Simulation summary

Compound; Symmetry; System; Functional; Remark; Result
ordered Ta0.5Nb0.5P; Pmm2; -; PW91; doubtful; average electron speed at the Fermi level 3.295 10⁵ m/s
NiCo2FeB4; Pm; (010) plane strained biaxially by +1%; PET-OMat-S (machine-learned potential); -; average volume per atom 7.9 A^3/atom